{"formula": "Pt5Cu6Zn", "sg": "Immm", "case": "neutral Cu-on-Pt antisite (site 2 of 3), 36-atom cell", "xc": "r2SCAN", "remark": "doubtful: the average over energy may be far from the value at the Fermi level itself, and can even change the other way", "N(E) within ~0.4 eV of EF [states/eV per atom]": 0.516}
{"formula": "SrLa5Au6", "sg": "C2/m, #12", "case": "Pt substituting for Au (next to 6 Au, 6 La and 2 Sr), site fraction 1/18", "xc": "WC", "remark": "doubtful: it includes the strain energy of another functional's geometry", "energy of substitution [eV]": -0.6}
{"formula": "Cd3Hg3Zn2Se8", "sg": "Cmm2, #35", "case": "Sb substituting for Se (next to 2 Cd, 1 Hg and 1 Zn), site fraction 1/16", "xc": "r2SCAN", "lattice parameter a [Å]": 8.478, "lattice constant b [Å]": 8.543, "length of lattice vector c [Å]": 12.25, "average bond length at the dopant site (4 nearest neighbors) [Å]": 2.708, "relative change in volume per atom [%]": 1.107}
{"formula": "Cs2MgZnAg2S4", "sg": "C222, #21", "xc": "r2SCAN-L", "remark": "doubtful", "directional harmonic mean hole mass ⟨1/mh*⟩⁻¹ [m_0]": 0.815}
{"formula": "HfNbMn2(1 1 0)", "sg": "P4/mmm, #123", "case": "d_slab = 4.3 Å", "xc": "HSE06", "calculated bandgap [eV]": 0.0}
{"formula": "CsCl-type LiTl(1 1 0)", "case": "d_slab = 12.1 Å", "xc": "HSE06", "calculated bandgap [eV]": 0.0}
{"formula": "KNaNb2O6", "sg": "Pm", "case": "Li substituting for K, 1 in 4", "xc": "LDA", "remark": "doubtful: it includes the strain energy of another functional's geometry", "energy of substitution [eV]": 0.5}
{"formula": "Ta2Cr(0 0 1)", "sg": "I4/mmm, #139", "case": "d_slab = 9.7 Å", "xc": "HSE06", "work function Φ [eV]": 4.2}